Calculated properties

| Formula | Space group | System | Method | Mean density of states in a window of roughly ±0.2 eV centred on EF [states/eV per atom] |
|---|---|---|---|---|
| HfZrCN | P3m1 | (11-20) surface, 4.8 Å film | hybrid DFT (HSE06) | 0.435 |